Calculated properties

Task: estimate the HSE06 on r²SCAN geometries result for a Ga atom (bonded to 5 O; 3.55 Å from the defect) at interstitial H (charge -1; as H on metal; nearest metals In at 1.8 Å, In at 1.8 Å, Ga at 2.7 Å, Ga at 3.1 Å and In at 3.2 Å) in InGaZnO4 in the amorphous state (remark: such values missed their lab check; a learned potential made the glass; usually not the lowest form at this charge).
Answer: NQCC C_Q for Ga-71 -9.6 MHz